formula & case & theory & shortest distance from the central niobium atom to a ligand chlorine atom [Å] & longest Nb–Cl distance from the central atom to a ligand [Å] & R_Nb–O [Å] & smallest Cl–Nb–Cl bond angle [degrees] & largest Cl–Nb–Cl bond angle [degrees] & Cl-Nb-O bond angle (min.) [degrees] \\
\hline
gaseous NbCl4(OiPr) & name: tetrachloro(isopropoxo)niobium & ωB97X-D3(BJ) & 2.270 & 2.332 & 1.822 & 86 & 122 & 85 \\